We ran r²SCAN with HSE06 band edges on the Te_{Sb} defect in CuOSbSe2Sr [P21/m] and found that its (3−/−) transition level above the valence band is 1.55 eV and its (3−/−) transition level below the conduction band is 0.32 eV.

When F migration by the interstitial mechanism in Ga2O3 (β-phase, charge +1) is calculated with RPA+ on HSE06's orbitals (remark: The lowest form's or the saddle's largest moves, in the smaller cell and then in HSE06, add up to over 0.8 Å, so HSE06's value is less sure; At the highest saddle the closed shell isn't the lowest electronic state; In earlier runs, with structures that HSE06 relaxed itself, its barrier was 1.94 eV, so r2SCAN's may not suit this or the later methods; this method missed its lab check), the migration energy along the [0 1 0] direction is 1.42 eV.